First-principles data

When slip by 1/6[11-2] on the (111) plane in SiC [F-43m] (glide set, free-hole concentration of 2×10²⁰ cm⁻³) is calculated with LDA on r²SCAN geometries (remark: not checked against measurements), the γ_us (normal relaxation only) is 2889 mJ/m² and the generalized stacking fault energy (GSFE) at the end of the slip path, relaxed only normal to the fault plane is -3.6 mJ/m².

We ran LDA on r²SCAN geometries on slip by 1/2[1-11] on (110) in CuBe [Pm-3m] (remark: not checked against measurements) and found that its unstable stacking-fault energy, also relaxed sideways is 752 mJ/m².

When glide by [001] on the (100) slip plane of IrAl [Pm-3m] is calculated with r²SCAN (remark: not checked against measurements), the γ_us (normal relaxation only) is 1549 mJ/m², the u_max/u_slip on the γ-line, with relaxation only perpendicular to the slip plane is 0.5 and the maximum restoring stress, relaxation along the plane normal only is 22.50 GPa.

We ran r²SCAN on slip by 1/2[1-11] on the (110) plane in CoAl [Pm-3m] (remark: not checked against measurements) and found that its unstable stacking-fault energy, also relaxed sideways is 1493 mJ/m² and its normalised shear displacement at the peak of the γ-line, relaxed laterally and along the normal is 0.5.

We ran LDA on r²SCAN geometries on slip by 1/2[1-10] on the (111) plane in Ge [Fd-3m] (on the shuffle plane, slip plane compressed equibiaxially by 2%) (remark: not checked against measurements) and found that its γ_us (normal relaxation only) is 1137 mJ/m².

When slip by 1/6[11-2] on the (111) plane in Al [Fm-3m] (3% compressive strain normal to the plane, including the work done against the constant normal stress) is calculated with r²SCAN (remark: not checked against measurements), the γ_us (normal relaxation only) is 266 mJ/m², the u_max/u_slip on the γ-line, with relaxation only perpendicular to the slip plane is 0.6, the maximum restoring stress, relaxation along the plane normal only is 4.24 GPa and the generalized stacking fault energy (GSFE) at the end of the slip path, relaxed only normal to the fault plane is 180 mJ/m².

We ran LDA on r²SCAN geometries on glide by [001] on the (100) slip plane of RuGa [Pm-3m] (remark: not checked against measurements) and found that its γ_us (normal relaxation only) is 1332 mJ/m².

We ran LDA on r²SCAN geometries on slip by 1/2[110] on the (001) plane in CdTe [F-43m] (slip between atomic layers separated by 1.64 Å) (remark: not checked against measurements) and found that its γ_us (normal relaxation only) is 1022 mJ/m².

We ran LDA on r²SCAN geometries on slip by 1/6[11-2] on the (111) plane in ZnSe [F-43m] (glide-set plane, compressed 3% along the slip-plane normal, with the work term of that constant normal stress included in the energy) (remark: not checked against measurements) and found that its γ_us (normal relaxation only) is 934 mJ/m² and its generalized stacking fault energy (GSFE) at the end of the slip path, relaxed only normal to the fault plane is 32.9 mJ/m².

We ran HSE06 on r²SCAN geometries on slip by 1/6[11-2] on the (111) plane in ZnTe [F-43m] (glide set, free-hole concentration of 2×10²⁰ cm⁻³) (remark: not checked against measurements) and found that its γ_us (normal relaxation only) is 568 mJ/m² and its generalized stacking fault energy (GSFE) at the end of the slip path, relaxed only normal to the fault plane is 16.7 mJ/m².

When slip by 1/2[1-10] on the (110) plane in PtAl2 [Fm-3m] (slip between atomic layers separated by 2.09 Å) is calculated with r²SCAN (remark: not checked against measurements), the γ_us (normal relaxation only) is 1435 mJ/m², the u_max/u_slip on the γ-line, with relaxation only perpendicular to the slip plane is 0.5 and the maximum restoring stress, relaxation along the plane normal only is 10.63 GPa.

We ran PBEsol on r²SCAN geometries on slip by 1/6[11-2] on (111) in BAs [F-43m] (in the glide set, with 10×10²⁰ free holes per cm³) (remark: not checked against measurements) and found that its γ_us (normal relaxation only) is 2078 mJ/m² and its generalized stacking fault energy (GSFE) at the end of the slip path, relaxed only normal to the fault plane is 27.9 mJ/m².